{"compound": "Lu5Ir3B", "space_group": "#193", "method": "r²SCAN", "crystal density [g/cm^3]": 13.92, "energy relative to the most stable decomposition products [meV atom⁻¹]": 277, "energy of cohesion [eV per atom]": 6.11, "DOS at EF [per eV per atom]": 0.72}
{"compound": "KCuSe", "space_group": "Pnma", "method": "GGA-PBE", "crystal density [g/cm^3]": 2.98, "energy relative to the most stable decomposition products [meV atom⁻¹]": -13, "energy of cohesion [eV per atom]": 3.04}
{"compound": "BaPb(BO3)2", "space_group": "#148", "method": "r²SCAN", "crystal density [g/cm^3]": 5.59, "energy relative to the most stable decomposition products [meV atom⁻¹]": -9, "energy of cohesion [eV per atom]": 5.75}
{"compound": "MnN", "space_group": "#216", "method": "r²SCAN", "crystal density [g/cm^3]": 5.22, "energy relative to the most stable decomposition products [meV atom⁻¹]": 149, "energy of cohesion [eV per atom]": 4.45, "DOS at EF [per eV per atom]": 0.69}
{"compound": "LiMgAlAs2", "space_group": "#156", "method": "r²SCAN", "crystal density [g/cm^3]": 3.35, "energy of cohesion [eV per atom]": 3.21}
{"compound": "KCuCoF7", "space_group": "Pc", "method": "r²SCAN+U", "crystal density [g/cm^3]": 3.77, "energy relative to the most stable decomposition products [meV atom⁻¹]": 21}
{"compound": "CuFeSe2", "space_group": "P-42m", "method": "GGA-PBE", "crystal density [g/cm^3]": 5.54, "energy relative to the most stable decomposition products [meV atom⁻¹]": 32, "energy of cohesion [eV per atom]": 3.66, "DOS at EF [per eV per atom]": 0.07, "experimental value": "CuFeSe2 (eskebornite, Pm-3m): density = 5.35 g/cm³ (directly measured)"}
{"compound": "TiMn2Si6", "space_group": "#21", "system": "spin-paired calculation", "method": "r²SCAN", "crystal density [g/cm^3]": 5.00, "energy of cohesion [eV per atom]": 4.59}
{"compound": "ZrPtSn", "space_group": "#186", "method": "GGA-PBE", "crystal density [g/cm^3]": 10.78, "energy relative to the most stable decomposition products [meV atom⁻¹]": 156, "energy of cohesion [eV per atom]": 5.84, "DOS at EF [per eV per atom]": 0.20}
{"compound": "CrZr(BO3)2", "space_group": "P-1", "method": "r²SCAN+U", "crystal density [g/cm^3]": 4.17, "energy relative to the most stable decomposition products [meV atom⁻¹]": 63}
{"compound": "Ga2SnAs2Se", "space_group": "R3m", "method": "r²SCAN", "crystal density [g/cm^3]": 5.48, "energy relative to the most stable decomposition products [meV atom⁻¹]": 92, "energy of cohesion [eV per atom]": 3.23}
{"compound": "NiFe2VO6", "space_group": "#5", "method": "r²SCAN", "crystal density [g/cm^3]": 5.36, "energy relative to the most stable decomposition products [meV atom⁻¹]": 59, "energy of cohesion [eV per atom]": 5.41}